First-principles data

- ordered CdSnSe1.75Te0.25 (space group Pmm2, no. 25): PET-OMat-S (machine-learned potential) formation energy per atom -0.39 eV/atom
- CsMg4SbAs2 (space group P4/mmm, no. 123): DFT-r2SCAN formation energy per atom -0.75 eV/atom
- ordered Sr0.8Ca0.2Te (space group R-3m, no. 166): DFT-r2SCAN formation energy per atom -2.01 eV/atom
- Na5PO4Te (space group P4/nmm, no. 129): BEEF-vdW formation energy per atom -1.87 eV/atom
- Fe7InCN (space group P4/nmm, no. 129): DFT-PBEsol formation energy per atom -0.02 eV/atom
- GaAl4B3As8 (space group Cm, no. 8): DFT (LDA) (remark: doubtful: it includes the strain energy of another functional's geometry) formation energy per atom -0.08 eV/atom
- CrIr4 (space group I4/m, no. 87): DFT-r2SCAN (remark: doubtful: it includes the strain energy of another functional's geometry) formation energy per atom -0.06 eV/atom
- BaAuGe3 (space group I4mm, no. 107): DFT-r2SCAN formation energy per atom -0.48 eV/atom
- In5AlP5Sb (space group P3m1): DFT-r2SCAN formation energy per atom -0.35 eV/atom
- ordered TaCoSi0.5Ge0.5 (space group Pm, no. 6): DFT-PBEsol formation energy per atom -0.19 eV/atom
- Sr2MgNbO6 (space group C2/m): DFT-r2SCAN formation energy per atom -2.99 eV/atom
- Ag2TiN2 (space group P-3m1, no. 164): DFT-PBEsol formation energy per atom -0.29 eV/atom
- Fe4Pt (space group I4/m, no. 87): WC formation energy per atom -0.04 eV/atom
- SnWS4 (space group R3m, no. 160): rVV10 formation energy per atom -0.55 eV/atom
- Sc2NbVO8 (space group Amm2, no. 38): DFT-PBEsol formation energy per atom -2.96 eV/atom
- ordered Ge0.25Sn0.75S1.25Te0.75 (space group P3m1, no. 156): mBEEF (remark: doubtful: it includes the strain energy of another functional's geometry) formation energy per atom -0.14 eV/atom